DFT results

At the M06-HF level, Zn$_{6}$S$_{5}$Se (space group C222) shows a calculated minimum vertical band gap of 8.213 eV.
According to DFT (LDA), Ga$_{2}$Al$_{2}$PAs$_{3}$ (space group Amm2) has a heat of formation of -0.44 eV atom⁻¹.